Computed values

| Formula | Case | Theory | Remark | Result |
|---|---|---|---|---|
| α-cristobalite SiO₂(101) with 4.9 × 10¹⁴ F atoms per cm² | ligand transfer F* + HBr → Br* + HF, which hands Br to a top Si atom (originally bonded to 3 O and 1 F), surface unit cell of 1.63 nm² | transition-state theory on rev-vdW-DF2//r2SCAN+rVV10 | r2SCAN+rVV10 missed its lab check on barriers | common logarithm of the reaction frequency per free site in s⁻¹ at 150 °C, gas supplied at 1 Torr -15.8; common logarithm of the reaction frequency per free site in s⁻¹ at 250 °C, gas supplied at 1 Torr -12.3; common logarithm of the reaction frequency per free site in s⁻¹ at 350 °C, gas supplied at 1 Torr -9.9; lg(k/s⁻¹) at 150 °C, reactant already adsorbed -8.6; lg(k/s⁻¹) at 250 °C, reactant already adsorbed -4.8 |
| clean Ge(111)-2×2 adatom surface | reaction H2Se(g) → SeH* + H* (dissociative adsorption; SeH goes to the Ge adatom and H to the Ge rest atom) at an adatom and the nearest rest atom (bare Ge and bare Ge), surface cell area 1.66 nm² | transition-state theory on HSE06-D3(BJ)//r2SCAN+rVV10 | r2SCAN+rVV10 missed its lab check on barriers | log10 of the number of barrier crossings per second per free site from the gas at 1 Torr, 300 °C 4.6; log10 of the number of barrier crossings per second per free site from the gas at 1 Torr, 400 °C 4.2; log10 of the number of barrier crossings per second per free site from the gas at 1 Torr, 500 °C 3.9; common logarithm of the rate constant in s⁻¹ for the adsorbed reactant to cross the barrier at 300 °C 10.2; common logarithm of the rate constant in s⁻¹ for the adsorbed reactant to cross the barrier at 400 °C 10.3; common logarithm of the rate constant in s⁻¹ for the adsorbed reactant to cross the barrier at 500 °C 10.3 |